the transition state for diffusion of P into the Si-terminated IrSi(011) surface (axes b < a < c, 1.3 P atoms/nm², between its most stable site up to 2.15 Å deep and that 2.15 to 4.3 Å deep) was studied in rev-vdW-DF2 (remark: a whole plane shifted sideways, so it may depend on the slab's size; the saddle leads to a state with a displaced host atom), where its vibrational frequency of P in the fixed host (lower of two modes across the path) equals 294 cm⁻¹ and its vibrational frequency of P in the fixed host (higher of two modes across the path) equals 486 cm⁻¹.